compound & case & method & remark & result \\
\hline
O vacancy near the interface of Hf0.5Zr0.5O2/SiO2 on Si(001) & 0.1 Å into the amorphous Hf0.5Zr0.5O2 from interface 2, the first interface of SiO2 with Hf0.5Zr0.5O2 & HSE06 hybrid DFT & one site in one model; one charge is only metastable; the glass itself may hold the carrier; the defect moves or rebonds away from this site; includes a wider rearrangement of the stack; a lower structure may be missing; this method missed its lab check & energy of the +2/+1 charge transition level above the valence-band maximum of silicon 1.20 eV; energy of the +2/0 charge transition level above the valence-band maximum of silicon 1.18 eV \\
interstitial H near the interface of HfO2/SiO2 on Si(001) & 1.4 Å into the amorphous SiO2 from interface 1, the upper (001) face of Si against SiO2, bonded to 2 Si at charge +1, bonded to 1 Si at charge -1 & HISS & one site in one model; its rebonding leaves an atom further out short of a bond; the same calculation in HSE06 missed its lab check & energy of the 0/-1 charge transition level above the valence-band maximum of silicon 1.14 eV \\
an N vacancy with added H near the interface of Si2N2O on Si(001) & 0.2 Å into the Si from interface 1 & r2SCAN meta-GGA & one site in one model; one charge is only metastable; the passivant doesn't stay bonded at the defect; includes a wider rearrangement of the stack; its depth differs with its charge; the same calculation in HSE06 missed its lab check & energy of the +2/+1 charge transition level above the valence-band maximum of silicon -0.23 eV \\
oxygen vacancy near the SiO2/Si(110) interface & 4.3 Å into the amorphous SiO2 from interface 1, at a site bonded to 2 Si & HISS & one site in one model; one charge is only metastable; the same calculation in HSE06 missed its lab check & energy of the +2/+1 charge transition level above the valence-band maximum of silicon -0.08 eV; energy of the +2/0 charge transition level above the valence-band maximum of silicon -1.13 eV; energy of the +1/0 charge transition level above the valence-band maximum of silicon -2.18 eV \\
interstitial H near the interface of ZrO2/SiO2 on Si(001) & 0.7 Å into the amorphous SiO2 from interface 1, the upper (001) face of Si against SiO2, bonded to 2 Si at charge +1, bonded to 1 Zr at charge -1 & HISS & one site in one model; a metastable level in HSE06; its rebonding leaves an atom further out short of a bond; its depth differs with its charge; the same calculation in HSE06 missed its lab check & energy of the +1/0 charge transition level above the valence-band maximum of silicon 0.91 eV \\
nitrogen substituting for silicon with added hydrogen close to the interface between HfO2 and Si(001) & 1.8 Å into the Si from interface 1, the upper (001) face of Si against HfO2 & TASK & one site in one model; a metastable level in HSE06; the passivant doesn't stay bonded at the defect; includes a wider rearrangement of the stack; its depth differs with its charge; the same calculation in HSE06 missed its lab check & energy of the -1/-2 charge transition level above the valence-band maximum of silicon 0.02 eV \\
V_N carrying 2 extra H atoms near the Si3N4/Si(001) heterointerface & 0.3 Å into the amorphous Si3N4 from interface 1 & TASK & one site in one model; one charge is only metastable; the glass itself may hold the carrier; the passivant doesn't stay bonded at the defect; a nearby site is lower; a lower state of another sort isn't counted; includes a wider rearrangement of the stack; the same calculation in HSE06 missed its lab check & energy of the 0/-1 charge transition level above the valence-band maximum of silicon -0.49 eV \\
P on Si's site with added H near the interface of Si4O5N2 on Si(001) & 7.7 Å into the Si from interface 1 & HISS & one site in one model; its depth differs with its charge; the same calculation in HSE06 missed its lab check & energy of the +2/0 charge transition level above the valence-band maximum of silicon 0.48 eV \\